r²SCAN+rVV10 with HSE06 band edges run on CuScO2 (11-20) [P63/mmc] on Ge (100) [Fd-3m] finished: valence band discontinuity ΔEv (positive if higher in CuScO2) = -1.87 eV, conduction band discontinuity ΔEc (positive if higher in CuScO2) = 1.11 eV
r²SCAN+rVV10 with HSE06 band edges run on R-3m NaYS2(10-14) on Cmc21 SrBi2Ta2O9(100) finished: valence band discontinuity ΔEv (positive if higher in NaYS2) = 1.29 eV, conduction band discontinuity ΔEc (positive if higher in NaYS2) = 0.740 eV
r²SCAN+rVV10 with HSE06 band edges run on TcP3 (100) [Pnma] on ZnO (10-10) [P63mc] finished: valence band discontinuity ΔEv (positive if higher in TcP3) = 2.02 eV, conduction band discontinuity ΔEc (positive if higher in TcP3) = 0.452 eV
r²SCAN+rVV10 with HSE06 band edges run on OsSi (110) [P213] on GaAs (110) [F-43m] finished: valence band discontinuity ΔEv (positive if higher in OsSi) = 0.760 eV, conduction band discontinuity ΔEc (positive if higher in OsSi) = 0.248 eV
r²SCAN+rVV10 with HSE06 band edges run on GaAs (111)A [F-43m] on Bi2Se3 (0001) [R-3m], fit 2 finished: valence band discontinuity ΔEv (positive if higher in GaAs) = 1.08 eV, conduction band discontinuity ΔEc (positive if higher in GaAs) = 2.16 eV
r²SCAN+rVV10 with HSE06 band edges run on Rb2TeCl6 (111) [Fm-3m] on ZrO2 (101) [P42/nmc] finished: valence band discontinuity ΔEv (positive if higher in Rb2TeCl6) = 0.764 eV, conduction band discontinuity ΔEc (positive if higher in Rb2TeCl6) = -1.85 eV
r²SCAN+rVV10 with HSE06 band edges run on InGaO3 (0001) [P63/mmc] on Ba3P2O8 (0001) [R-3m] finished: valence band discontinuity ΔEv (positive if higher in InGaO3) = -3.15 eV, conduction band discontinuity ΔEc (positive if higher in InGaO3) = -6.91 eV
r²SCAN+rVV10 with HSE06 band edges run on Ia-3 Ho2O3(110) on I-43d Bi4Ge3O12(110) (remark: 4f levels left out) finished: valence band discontinuity ΔEv (positive if higher in Ho2O3) = 0.246 eV, conduction band discontinuity ΔEc (positive if higher in Ho2O3) = 1.20 eV
r²SCAN+rVV10 with HSE06 band edges run on Fddd RuAl2(101) on Pnma TlAgTe(100) finished: valence band discontinuity ΔEv (positive if higher in RuAl2) = 0.925 eV, conduction band discontinuity ΔEc (positive if higher in RuAl2) = 0.639 eV
r²SCAN+rVV10 with HSE06 band edges run on NdPdBi (100) [F-43m] on PbSe (100) [Fm-3m] (remark: 4f levels left out) finished: valence band discontinuity ΔEv (positive if higher in NdPdBi) = 1.07 eV, conduction band discontinuity ΔEc (positive if higher in NdPdBi) = 0.974 eV
r²SCAN+rVV10 with HSE06 band edges run on I4/mmm XeF2(101) on P4mm BaTiO3(100) finished: valence band discontinuity ΔEv (positive if higher in XeF2) = -1.92 eV, conduction band discontinuity ΔEc (positive if higher in XeF2) = -1.32 eV
r²SCAN+rVV10 with HSE06 band edges run on Ge2ON2 (110) [Cmc21] on MoSe2 (0001) [P63/mmc], fit 2 finished: valence band discontinuity ΔEv (positive if higher in Ge2ON2) = -1.78 eV, conduction band discontinuity ΔEc (positive if higher in Ge2ON2) = 1.28 eV
r²SCAN+rVV10 with HSE06 band edges run on BaMgF4 (010) [Cmc21] on BaTiO3 (010) [Amm2] finished: valence band discontinuity ΔEv (positive if higher in BaMgF4) = -3.46 eV, conduction band discontinuity ΔEc (positive if higher in BaMgF4) = 2.49 eV
r²SCAN+rVV10 with HSE06 band edges run on MoS2 (0001) [R3m] on Se (10-10) [P3121] finished: valence band discontinuity ΔEv (positive if higher in MoS2) = -0.175 eV, conduction band discontinuity ΔEc (positive if higher in MoS2) = -0.339 eV
r²SCAN+rVV10 with HSE06 band edges run on MoS2 (0001) [P63/mmc] on K2SiF6 (111) [Fm-3m] finished: valence band discontinuity ΔEv (positive if higher in MoS2) = 3.96 eV, conduction band discontinuity ΔEc (positive if higher in MoS2) = -4.80 eV
r²SCAN+rVV10 with HSE06 band edges run on BN (110) [F-43m] on XeF2 (101) [I4/mmm] finished: valence band discontinuity ΔEv (positive if higher in BN) = -0.441 eV, conduction band discontinuity ΔEc (positive if higher in BN) = 1.47 eV
r²SCAN+rVV10 with HSE06 band edges run on Fm-3m SrSe(100) on I4/mmm Sr2TiO4(001) finished: valence band discontinuity ΔEv (positive if higher in SrSe) = 0.840 eV, conduction band discontinuity ΔEc (positive if higher in SrSe) = 0.246 eV
r²SCAN+rVV10 with HSE06 band edges run on BaTiO3 (010) [Amm2] on Bi2O2Se (103) [I4/mmm] finished: valence band discontinuity ΔEv (positive if higher in BaTiO3) = -1.73 eV, conduction band discontinuity ΔEc (positive if higher in BaTiO3) = 0.839 eV
r²SCAN+rVV10 with HSE06 band edges run on P4/nmm SnO(001) on Pm-3m SrZrO3(100) finished: valence band discontinuity ΔEv (positive if higher in SnO) = 1.88 eV, conduction band discontinuity ΔEc (positive if higher in SnO) = -2.72 eV
r²SCAN+rVV10 with HSE06 band edges run on RuTe2 (100) [Pa-3] on BaAgP (10-10) [P63/mmc] finished: valence band discontinuity ΔEv (positive if higher in RuTe2) = -0.953 eV, conduction band discontinuity ΔEc (positive if higher in RuTe2) = -0.987 eV
r²SCAN+rVV10 with HSE06 band edges run on Cu2ZnSnSe4 (100) [I-4] on ZnAl2O4 (100) [Fd-3m] finished: valence band discontinuity ΔEv (positive if higher in Cu2ZnSnSe4) = 3.34 eV
r²SCAN+rVV10 with HSE06 band edges run on SrMg2As2 (0001) [P-3m1] on LaAlO3 (110) [Pm-3m] finished: valence band discontinuity ΔEv (positive if higher in SrMg2As2) = 3.48 eV, conduction band discontinuity ΔEc (positive if higher in SrMg2As2) = 0.474 eV
r²SCAN+rVV10 with HSE06 band edges run on BaCO3 (001) [Pnma] on Si (110) [Fd-3m], fit 3 finished: valence band discontinuity ΔEv (positive if higher in BaCO3) = -0.945 eV, conduction band discontinuity ΔEc (positive if higher in BaCO3) = 4.20 eV
r²SCAN+rVV10 with HSE06 band edges run on PrScO3 (001) [Pnma] on Mg2Sn (110) [Fm-3m] (remark: 4f levels left out) finished: valence band discontinuity ΔEv (positive if higher in PrScO3) = -4.36 eV, conduction band discontinuity ΔEc (positive if higher in PrScO3) = 1.66 eV
r²SCAN+rVV10 with HSE06 band edges run on Na3AgO2 (011) [Ibam] on CuGaSe2 (101) [I-42d], fit 2 finished: valence band discontinuity ΔEv (positive if higher in Na3AgO2) = -0.911 eV, conduction band discontinuity ΔEc (positive if higher in Na3AgO2) = 0.0195 eV
r²SCAN+rVV10 with HSE06 band edges run on CsPbCl3 (100) [Pm-3m] on Si (100) [Fd-3m] finished: valence band discontinuity ΔEv (positive if higher in CsPbCl3) = -0.0509 eV, conduction band discontinuity ΔEc (positive if higher in CsPbCl3) = 0.386 eV
r²SCAN+rVV10 with HSE06 band edges run on MgSe (100) [Fm-3m] on BaTiO3 (100) [P4mm] finished: valence band discontinuity ΔEv (positive if higher in MgSe) = 2.20 eV, conduction band discontinuity ΔEc (positive if higher in MgSe) = 1.45 eV
r²SCAN+rVV10 with HSE06 band edges run on OsP2 (101) [Pnnm] on ZnGeAs2 (100) [I-42d] finished: valence band discontinuity ΔEv (positive if higher in OsP2) = -0.0288 eV, conduction band discontinuity ΔEc (positive if higher in OsP2) = 0.327 eV
r²SCAN+rVV10 with HSE06 band edges run on Ge3N4 (10-10) [P31c] on InP (110) [F-43m] finished: valence band discontinuity ΔEv (positive if higher in Ge3N4) = -1.52 eV, conduction band discontinuity ΔEc (positive if higher in Ge3N4) = 0.918 eV
r²SCAN+rVV10 with HSE06 band edges run on CsO (011) [Immm] on SnO2 (100) [P42/mnm] finished: valence band discontinuity ΔEv (positive if higher in CsO) = 2.95 eV, conduction band discontinuity ΔEc (positive if higher in CsO) = 3.32 eV
r²SCAN+rVV10 with HSE06 band edges run on Zn3P2 (100) [P42/nmc] on AlP (110) [F-43m] finished: valence band discontinuity ΔEv (positive if higher in Zn3P2) = 1.15 eV, conduction band discontinuity ΔEc (positive if higher in Zn3P2) = 0.0610 eV
r²SCAN+rVV10 with HSE06 band edges run on GaN (10-10) [P63mc] on PdF4 (010) [Fdd2] finished: valence band discontinuity ΔEv (positive if higher in GaN) = 1.09 eV, conduction band discontinuity ΔEc (positive if higher in GaN) = 1.33 eV